HSE06 + SOC run on Al0.8125In0.1875Sb–In0.75Al0.25As0.0625Sb0.9375 heterointerface on a (110) InAs0.375Sb0.625 substrate finished: electron barrier from the first layer into the second = -0.477 eV, hole barrier from the first layer into the second = -0.190 eV, computed first layer's gap = 1.171 eV, computed second layer's gap = 0.505 eV
DFT (r2SCAN) run on Ga2AsSb(001) with a ScAu overlayer finished: interface energy = 0.07 J/m²
r2SCAN+rVV10 with HSE06 band edges run on WS2/ZrS2 heterobilayer finished: electron barrier from the lower sheet into the upper = 1.185 eV
r2SCAN+rVV10 run on cubic Co(111)/cubic BaF2(111) (remark: this method failed a lab check: work of separation) finished: work of separation = 0.64 J/m²
DFT (r2SCAN) run on Nb on GaSb(110) finished: interface energy = 0.57 J/m²
r2SCAN+rVV10 run on Pd(111) bonded to TiSi-ended Ti5Si3(10−11) (Mn5Si3 structure) (remark: this method failed its lab check) finished: work of separation = 4.77 J/m², work of adhesion (at most twice the metal's surface energy) = 3.78 J/m², contact angle = 0 degrees
r2SCAN with HSE06 band edges run on Tl on AlP(110) (remark: this method failed a lab check: a barrier's change between two contacts on one III–V crystal; this method failed a lab check: a barrier's change between two nitrides or other such compounds on Si or Ge) finished: electron barrier = 0.78 eV, hole barrier = 1.48 eV
DFT (r2SCAN) run on 4H-SiC covered by HfO2 (remark: a learned potential made the glass) finished: insulator density = 8.912 g/cm³, insulator's optical permittivity = 4.128
DFT (r2SCAN) run on Si(110) with a ZrSi2 overlayer, with Zn segregated at the interface finished: interface energy = 1.24 J/m²
r2SCAN+rVV10 with dielectric-dependent hybrid r2SCAN band edges run on film of cubic AlSb(110) on cubic GaSb(110) finished: valence offset (film less substrate) = -0.51 eV; vs experiment: the interface of GaSb with AlSb: valence band offset 0.42 eV (in size, AlSb grown on GaSb)
r2SCAN+rVV10 with HSE06 band edges run on film of cubic RbCl(100) on cubic HfO2(110) finished: valence offset (film less substrate) = -1.41 eV, conduction offset (film less substrate) = -0.55 eV
DFT (r2SCAN) run on Ag3W/HfO2 gate stack (remark: a learned potential made the glass) finished: work function of the parted electrode = 4.076 eV, unrelaxed work of separation = 0.654 J/m²
r2SCAN with hybrid band edges run on 4H-SiC covered by Hf2Nd2O7 (remark: a learned potential made the glass; this method failed a lab check: barrier for electrons; 4f levels left out) finished: electron barrier = 0.499 eV
a dielectric-dependent hybrid + SOC run on AgTaO3/LaGaO3 on AgTaO3(001) (remark: this method failed a lab check: barrier for electrons) finished: electron barrier from the first layer into the second = 1.735 eV
r2SCAN+rVV10 with HSE06 band edges run on film of cubic La2Hf2O7(110) on monoclinic PbTi3O7(100) finished: valence offset (film less substrate) = -1.25 eV, conduction offset (film less substrate) = 1.37 eV
r2SCAN with hybrid band edges run on GaN covered by Y2Zn2O5 (remark: a learned potential made the glass) finished: hole barrier = 0.873 eV